Simulation summary

orthorhombic InSbS4 (Imma), (0 1 0) facet, top layer a half layer of SbS2, then S, from the bulk band edges | HSE06 | VBM depth below vacuum 7.1 eV
orthorhombic Al4GaSb5 (Imm2), (0 1 0) facet, top layer AlSb, then AlSb and GaSb, from the bulk band edges | HSE06 | VBM depth below vacuum 5.1 eV